Computed values

ωB97M-V//r2SCAN+rVV10 run on β-Si3N4(0001) surface with 6.0 OH/nm² and 6.0 NH/nm², reaction O-H* + HfCl4 → O-HfCl3* + HCl (first ligand exchange), periodic surface cell, 1.50 nm² (remark: not checked against measurements) finished: adsorption energy before reaction (negative if bound) = -1.12 eV, reaction energy from separated reactants to separated products = 0.06 eV, E_rxn at the most stable site found (separated products vs. separated reactants) = -0.20 eV, E(adsorbed products) − E(separated reactants), before desorption = -0.33 eV, energy needed to release the adsorbed product into the gas phase = 0.39 eV
HSE06 run on C DB with three Si nearest neighbours near the interface of SiO2/4H-SiC, polar faces, C-face (000-1) 4H-SiC under study at interface 2 with SiO2, defect depth 0.9 Å in the 4H-SiC (remark: one site in one model; one charge is only metastable; this method failed its lab check) finished: trap energy E_T − E_V for the +1/0 transition, with E_V of 4H-SiC = -0.10 eV
ωB97M-V//r2SCAN+rVV10 run on TaF5 on the fully Si–H terminated Si(111) surface, non-dissociative adsorption, θ = 0.87 nm⁻² (remark: not checked against measurements; counts from the monomer, though the vapour can be largely dimers) finished: E_ads (negative for stable adsorption) = -0.45 eV
r2SCAN on r2SCAN+rVV10 geometries run on vacuum-separated Hf0.5Zr0.5O2 (010) slab containing 6 cation planes and constructed from the non-centrosymmetric orthorhombic structure (space group Pca2_1), polar axis: c, ordering: alternate Hf and Zr planes, adsorbates: none (remark: not checked against measurements) finished: E_surf (mean of both faces) = 1.96 J m-2, ΔE vs. bulk monoclinic (P21/c) = 596.6 meV per cation, parent-crystal ΔE vs. bulk monoclinic (P21/c) = 54.6 meV per cation, absolute value of the vacuum-level discontinuity across the film = 0.00 eV
r2SCAN+rVV10//rev-vdW-DF2 run on reaction Ru(acac)3(g) + 9 NH3(g) → Ru(s) + 9 HCN(g) + 6 CO(g) + 39/2 H2(g), acac: acetylacetonate (remark: this method missed its lab check, putting depositions too far uphill) finished: reaction energy without zero-point or thermal corrections = 31.78 eV, ΔG at 200 °C with each gas at 1 bar = 10.80 eV, ΔG at 300 °C with each gas at 1 bar = 7.44 eV, ΔG at 400 °C with each gas at 1 bar = 4.04 eV
r2SCAN ΔSCF on r2SCAN+rVV10 geometries run on hydroxylated α-Al2O3(0001) surface with 15.3 bridging OH groups per nm², O atom (in a molecule with no bond to the surface; bonded to H and C; accepting an H bond from O, donating an H bond to O) of intact adsorbed hexafluoroacetylacetone (enol), surface concentration Γ = 0.73 nm⁻² (remark: its lab check passed, but had no case like this; at best metastable, as a reacted form is lower) finished: O 1s CLS in the initial-state approximation, relative to the substrate peak = 4.62 eV
r2SCAN-D4//ωB97X-D3(BJ) run on an intermediate of the gas-phase ligand exchange Pt(MeCp)(CH3)3 + AlCl3 → Pt(CH3)3Cl + Al(MeCp)Cl2, singlet, with both the old and the new bonds (remark: not checked against measurements) finished: enthalpy minus the summed enthalpies of the isolated reactants, all at 298 K = -99.2 kJ/mol
PBEsol run on 3C-SiC (F-43m), La_{Si}, neutral charge state with 1 unpaired electron (remark: from a small supercell, whose images affect the defect strongly) finished: distance between La and its nearest C neighbour = 2.25 Å, d(La–C) for the 2nd–4th nearest C atoms = 2.28 Å
PBE0-D3(BJ)/SMD//B3LYP-D4 with no outer waters run on [Cu(H3SiO4)(H2O)5]⁺(aq) + H3SiO4⁻(aq) ⇌ [Cu(H3SiO4)2(H2O)4](aq) + H2O, ligand, in any protonation state: silicate (remark: the same calculation in ωB97M-V/SMD missed its lab check; the method's mean absolute error on like measurements is 8.8 log units) finished: log10 of the complex formation constant at 25 °C = 9.1
PBEsol run on Cu at the coincidence interface of Mo(110) with Ta-terminated WC-type TaN(0001), one solute atom per 1.05 nm², matched at 15:14 surface cells, rotated by 0.4°, TaN strained by 1.4% and -0.7% (remark: not checked against measurements; an idealized interface, with no sites tried inside the TaN) finished: E_seg at the most favorable segregation site, relative to a substitutional site in bulk Mo (negative if bound) = -0.34 eV
HSE06 + Boltzmann transport with a constant mean free path run on ZrTe (P-6m2), DFT-r2SCAN optimised crystal structure (remark: not checked against measurements; its Fermi surface is small, so slight doping could change this greatly) finished: three-axis average of the transverse orbital MR at a field-mean free path product of 100 T nm = 2.1 %, three-axis average of the transverse orbital MR at a field-mean free path product of 1000 T nm = 120 %, orbital Δρ/ρ (B ∥ I, three-axis average, Bℓ = 100 T nm) = 0.25 %, orbital Δρ/ρ (B ∥ I, three-axis average, Bℓ = 1000 T nm) = 3.0 %
PBE0-D3(BJ) run on gaseous GaCl2(O2CH) finished: dipole moment = 2.58 D, E_HOMO = -9.33 eV, calculated HOMO–LUMO gap = 7.97 eV, zero-point energy (ZPE) = 71.2 kJ/mol, standard entropy S° at 298 K = 361 J/(mol K), strongest infrared absorption peak, harmonic wavenumber = 1610 cm-1
r2SCAN on r2SCAN+rVV10 geometries run on In2O3 in non-crystalline form, reaction In-O + H2O → In-OH + H-O of one molecule with one In-O bond, local geometry of one site picked for low-energy transition and final states: 2.07 Å bond from the attacked In (5 O ligands) to the leaving O (bound to 3 In, angles to the bond 90° and 143°) (remark: barely checked against measurements; a learned potential made the glass; other bonds change too; probably about 0.2 eV too low, to judge by coupled cluster on molecules; the search is unsure in glasses with a metal; the attacked bond doesn't fully break; a higher saddle may lie on the way) finished: transition-state energy relative to the gas-phase molecule and pristine glass = 0.51 eV
r2SCAN run on alpha-quartz SiO2 (P3221), P on Si's site next to interstitial H, charge 0, C1 symmetry, local vibrational mode: the 6th highest of 6, mostly of atoms other than the defect's H and P, in a phonon gap (remark: its lab check passed, but had no case like this) finished: harmonic vibrational wavenumber = 931 cm-1
optB88-vdW//rev-vdW-DF2 run on HCHO* → HCO* + H* on the Si-terminated NiSi2(111) surface (remark: not checked against measurements) finished: reaction energy at infinite separation of the adsorbed species = 0.56 eV
r2SCAN+rVV10 run on tetragonal (P42/nmc) Hf0.5Zr0.5O2, clamped to the polar phase's (011) plane at +1% biaxial strain, in its own lowest orientation, one quasi-random Hf16Zr16O64 cell finished: unit-cell volume per cation site = 33.93 Å³, average biaxial film stress σ_f (compressive negative) = 3.7 GPa
RPBE-D3//r2SCAN+rVV10 run on HCl adsorbate on a substrate-free WSe2 monolayer, non-dissociative adsorption, θ = 0.66 nm⁻² (remark: not checked against measurements) finished: E_ads (negative for stable adsorption) = -0.20 eV
r2SCAN + T-matrix and Boltzmann transport run on zinc-blende Ge0.5Si0.5 (F-43m), Mg_{Ge}, chemically ordered model, uncharged defects at 1E20/cm³, 2 unpaired e⁻ per defect (remark: this method missed its lab check; leaves out scattering by the defect's spin or reorientation; the change in the bonds probably reaches beyond the atoms calculated; rough, as its electronic state depends on the k-points; the real, disordered material conducts heat much less well; sensitive to a small gap between the defect's levels) finished: LTC at 300 K with the defect modelled solely by its mass difference ΔM = 90.9 W/mK, κ_lat at 300 K with the defect modeled as a pure force-constant perturbation = 40.7 W/mK
RPBE on r2SCAN+rVV10 geometries run on one Re atom on free-standing pristine monolayer 1H-WSe2 (remark: the same calculation in r2SCAN+rVV10 missed its lab check; a second code binds it more weakly) finished: E_TS (through-sheet penetration, free atom = 0) = -0.02 eV
RPBE//rev-vdW-DF2 run on N(CH3)2 adsorbed on Si/Ti-terminated Ti5Si3(0001) (remark: the same calculation in rev-vdW-DF2 missed its lab check; its magnetic state may differ from rev-vdW-DF2's; the program warned about an electronic state) finished: formation energy relative to CH4(g), NH3(g) and H2(g) = 1.61 eV
r2SCAN run on Mn at the Σ5 (210)[001] symmetric tilt grain boundary in fcc Cu, substituting for Cu, 7.0 solute atoms per nm² finished: d_min(Mn-Cu) = 2.65 Å, Bader charge q_B of the Mn impurity = 0.77 e, solute-induced expansion normal to the boundary (relative to the clean boundary) = 0.29 Å, Mn solute magnetic moment = 4.12 Bohr magnetons
r2SCAN+rVV10 run on one Ru atom on free-standing monolayer 1T-TiS2 with one S vacancy in the upper face, where it lands from above finished: q_Bader(Ru) = 0.07 e, m_Hirshfeld(Ru) = 0.50 Bohr magnetons, total spin magnetic moment = 2 Bohr magnetons, nearest-neighbour Ru–Ti distance = 2.20 Å, nearest-neighbour Ru–S distance = 2.27 Å
HSE06 at r2SCAN's lattice run on monoclinic HfO2 (P21/c), C_{O}-W_{Hf} complex, charge 0, at a 3-fold site of O, C1 symmetry, local vibrational mode: the only one, mainly a stretch of W-C (remark: its lab check passed, but had no case like this) finished: harmonic vibrational wavenumber = 1145 cm-1
r2SCAN run on a-In-Ga-O (cation ratio In:Ga = 2:1), Ga atom (bonded to 5 O at 1.92 to 1.97 Å), no defects, quench #1 (remark: such values missed their lab check; a learned potential made the glass) finished: ⁷¹Ga quadrupolar coupling constant C_Q = 21.2 MHz, quadrupolar asymmetry = 0.32